Simulation summary

YScGa (P4/nmm), Sr atom occupying an Y lattice site, 1/8 substitution
functional: hybrid DFT (HSE06)
density of states within about 0.4 eV of the Fermi level: 0.773 states/eV per atom